crystal, symmetry, functional, net magnetization [μB per atom]
Mg3NiO4, #83, r2SCAN+U, 0.0
LaPd3Se4, #223, DFT-r2SCAN, 0.0
Nb2MoCN2, P-6m2, DFT-r2SCAN, 0.0
HfZr2TiSi6Se2, #38, DFT-r2SCAN, 0.0
Fe3Cd2B, P4132, DFT-r2SCAN, 1.2
VW4Ge2Si, #140, DFT-r2SCAN, 0.0
Cs2Ba3Mn2Mo3O20, #82, DFT-r2SCAN, 0.0
SrSiO2(OH)2, #9, DFT-r2SCAN, 0.0